{"formula": "defect chalcopyrite ZnAl2Se4", "case": "p-type conduction", "xc": "HSE06+SOC", "Seebeck coefficient at 600 K (doping 1e+18 per cm³) [μV/K]": 699, "Seebeck coefficient at 600 K (doping 1e+19 per cm³) [μV/K]": 502, "Seebeck coefficient at 600 K (doping 1e+20 per cm³) [μV/K]": 308, "Seebeck coefficient at 600 K (doping 1e+21 per cm³) [μV/K]": 144}
{"formula": "β-SnB4O7", "case": "p-type conduction", "xc": "HSE06+SOC", "Seebeck coefficient at 600 K (doping 1e+18 per cm³) [μV/K]": 663, "Seebeck coefficient at 600 K (doping 1e+19 per cm³) [μV/K]": 466, "Seebeck coefficient at 600 K (doping 1e+20 per cm³) [μV/K]": 274, "Seebeck coefficient at 600 K (doping 1e+21 per cm³) [μV/K]": 123}
{"formula": "MgBeSn2As4", "sg": "I-4", "case": "electrons", "xc": "r2SCAN+SOC", "remark": "The undoped crystal's own electrons and holes change the coefficient by 10 μV/K or more up to 10¹⁸ per cm³ at 900 K, and the second set's often at heavier doping and lower temperature too. Those values hang on the gap, and on giving electrons and holes the same relaxation time. r2SCAN usually makes a gap too narrow. HSE06 gives these bands a gap of 1.20 eV", "Seebeck coefficient at 600 K (doping 1e+18 per cm³) [μV/K]": -483, "Seebeck coefficient at 600 K (doping 1e+19 per cm³) [μV/K]": -289, "Seebeck coefficient at 600 K (doping 1e+20 per cm³) [μV/K]": -130, "Seebeck coefficient at 600 K (doping 1e+21 per cm³) [μV/K]": -73}
{"formula": "Rb2(OH)Br", "sg": "P2_1/m", "case": "p-type conduction", "xc": "HSE06+SOC", "remark": "The holes are so heavy that they may hop rather than move in bands, which the calculation assumes", "Seebeck coefficient at 600 K (doping 1e+18 per cm³) [μV/K]": 840, "Seebeck coefficient at 600 K (doping 1e+19 per cm³) [μV/K]": 641, "Seebeck coefficient at 600 K (doping 1e+20 per cm³) [μV/K]": 444, "Seebeck coefficient at 600 K (doping 1e+21 per cm³) [μV/K]": 250}
{"formula": "BaAlNbO5", "sg": "C2/c", "case": "p-type conduction", "xc": "HSE06+SOC", "Seebeck coefficient at 600 K (doping 1e+18 per cm³) [μV/K]": 782, "Seebeck coefficient at 600 K (doping 1e+19 per cm³) [μV/K]": 584, "Seebeck coefficient at 600 K (doping 1e+20 per cm³) [μV/K]": 386, "Seebeck coefficient at 600 K (doping 1e+21 per cm³) [μV/K]": 192}
{"formula": "NaSr2IO6", "sg": "P21/c", "case": "holes", "xc": "HSE06+SOC", "remark": "The holes are so heavy that they may hop rather than move in bands, which the calculation assumes", "Seebeck coefficient at 600 K (doping 1e+18 per cm³) [μV/K]": 841, "Seebeck coefficient at 600 K (doping 1e+19 per cm³) [μV/K]": 643, "Seebeck coefficient at 600 K (doping 1e+20 per cm³) [μV/K]": 444, "Seebeck coefficient at 600 K (doping 1e+21 per cm³) [μV/K]": 247}
{"formula": "MoTe4Br", "sg": "P-1", "case": "electrons in the conduction band", "xc": "HSE06+SOC", "Seebeck coefficient at 600 K (doping 1e+18 per cm³) [μV/K]": -634, "Seebeck coefficient at 600 K (doping 1e+19 per cm³) [μV/K]": -436, "Seebeck coefficient at 600 K (doping 1e+20 per cm³) [μV/K]": -245, "Seebeck coefficient at 600 K (doping 1e+21 per cm³) [μV/K]": -82}
{"formula": "LaTiAsO2", "sg": "Cmcm", "case": "electrons in the conduction band", "xc": "r2SCAN+SOC", "remark": "The undoped crystal's own electrons and holes change the coefficient by 10 μV/K or more up to 10¹⁹ per cm³ at 300 K, up to 10²⁰ at 600 K and up to 10²⁰ at 900 K, and the second set's often at heavier doping and lower temperature too. Those values hang on the overlap, and on giving electrons and holes the same relaxation time. r2SCAN can close a real gap. HSE06 gives these bands a gap of 0.04 eV", "Seebeck coefficient at 600 K (doping 1e+18 per cm³) [μV/K]": -26, "Seebeck coefficient at 600 K (doping 1e+19 per cm³) [μV/K]": -43, "Seebeck coefficient at 600 K (doping 1e+20 per cm³) [μV/K]": -120, "Seebeck coefficient at 600 K (doping 1e+21 per cm³) [μV/K]": -47}
{"formula": "SrCaSi", "sg": "Pnma", "case": "electrons", "xc": "HSE06+SOC", "Seebeck coefficient at 600 K (doping 1e+18 per cm³) [μV/K]": -457, "Seebeck coefficient at 600 K (doping 1e+19 per cm³) [μV/K]": -264, "Seebeck coefficient at 600 K (doping 1e+20 per cm³) [μV/K]": -115, "Seebeck coefficient at 600 K (doping 1e+21 per cm³) [μV/K]": -73}
{"formula": "ZrSn2Se4", "sg": "Pbam", "case": "electrons in the conduction band", "xc": "r2SCAN+SOC", "remark": "The undoped crystal's own electrons and holes change the coefficient by 10 μV/K or more up to 10¹⁸ per cm³ at 600 K and up to 10¹⁹ at 900 K, and the second set's often at heavier doping and lower temperature too. Those values hang on the gap, and on giving electrons and holes the same relaxation time. r2SCAN usually makes a gap too narrow. HSE06 gives these bands a gap of 0.99 eV", "Seebeck coefficient at 600 K (doping 1e+18 per cm³) [μV/K]": -622, "Seebeck coefficient at 600 K (doping 1e+19 per cm³) [μV/K]": -471, "Seebeck coefficient at 600 K (doping 1e+20 per cm³) [μV/K]": -273, "Seebeck coefficient at 600 K (doping 1e+21 per cm³) [μV/K]": -79}
{"formula": "Ag2Ga2TeSe3", "sg": "C2", "case": "p-type conduction", "xc": "r2SCAN+SOC", "remark": "The undoped crystal's own electrons and holes change the coefficient by 10 μV/K or more up to 10¹⁸ per cm³ at 900 K, and the second set's often at heavier doping and lower temperature too. Those values hang on the gap, and on giving electrons and holes the same relaxation time. r2SCAN usually makes a gap too narrow. HSE06 gives these bands a gap of 1.29 eV", "Seebeck coefficient at 600 K (doping 1e+18 per cm³) [μV/K]": 572, "Seebeck coefficient at 600 K (doping 1e+19 per cm³) [μV/K]": 379, "Seebeck coefficient at 600 K (doping 1e+20 per cm³) [μV/K]": 213, "Seebeck coefficient at 600 K (doping 1e+21 per cm³) [μV/K]": 98}
{"formula": "K4BeAs2", "sg": "R-3m", "case": "p-type conduction", "xc": "HSE06+SOC", "remark": "The holes are so heavy that they may hop rather than move in bands, which the calculation assumes", "Seebeck coefficient at 600 K (doping 1e+18 per cm³) [μV/K]": 812, "Seebeck coefficient at 600 K (doping 1e+19 per cm³) [μV/K]": 613, "Seebeck coefficient at 600 K (doping 1e+20 per cm³) [μV/K]": 415, "Seebeck coefficient at 600 K (doping 1e+21 per cm³) [μV/K]": 213}